Q: What does r2SCAN+rVV10 give for Cd(0001)/B₂O₃(011̄1)?
A: The spacing is 2.86 Å.